First-principles data

| Formula | Symmetry | System | Functional | Remark | Elastic strain energy [meV/atom] | Mean in-plane stress σ∥ (positive = tensile) [GPa] |
|---|---|---|---|---|---|---|
| orthorhombic Fe₇Pt | Cmmm, #65 | -1% biaxial strain in the (010) plane | MEAM (force field) | doubtful: it relaxed to a cell whose proportions differ from the given one's by over 8% | 2.433 | -3.251 |